Calculated properties

Compound & Space group & Functional & Magnetic moment per atom [Bohr magnetons per atom] \\
\hline
AcNiSi$_3$ & I4mm & PBEsol & 0.0 \\
Ni$_3$Si$_7$P$_{10}$ & C2 & r²SCAN & 0.0 \\